DFT results

tetragonal Zr₃Ir intermetallic in I4̄2m, No. 121 | PBE | magnetic moment 0.00 μB/atom